Crystal, Space group, System, Method, Computed energy band gap [eV], measured
ZrPtNi₂Si₄, Pm, shear strain of +4.5% between the [010] and [001] directions, PBEsol, 0.0, -
Ru₆Ir, P3̄m1, under 3 GPa, PBEsol, 0.0, -
ordered Ge₀.₅Si₂.₅N₄, Pm, -, PBEsol, 4.0, -
ferroelectric NaNO₂, -, -, PBEsol, 2.4, optical gap 3.14 eV (293 K)
β-Zn₂P₂O₇, C2/m, -, PW91, 3.8, -
LiFeS₂, P3̄m1, -, PBEsol, 0.0, -
PbAgOF, P4/nmm, -, PBE, 1.0, -
La₂TaSbO₈, Cm, under biaxial strain of +2% in the (010) plane, PBEsol, 3.0, -
TaNbV₂N₄, Pm, -, LDA, 0.0, -
GaAl₂B₃N₆, Cm, +0.75% [010] uniaxial strain, PBE0@PBE, 3.7, -
ordered Al₀.₇₅Ga₀.₂₅Sb, P4̄3m, "under biaxial strain of +2% in the (001) plane, other dimensions fixed", HSE06@PBE, 0.9, -
Na₂TaNbO₆, P4/mmm, shear strain of +2.25% between the [001] and [100] directions, PBE, 1.5, -